Formula	Symmetry	Case	Theory	Remark	Activation energy for diffusion with a frozen-in vacancy concentration [eV]
RuSi	Pm-3m	V migration by the vacancy mechanism, on Ru's site, paired with a vacancy of Ru	PBEsol on r2SCAN geometries	the same calculation in r2SCAN missed its lab check; an upper bound	3.47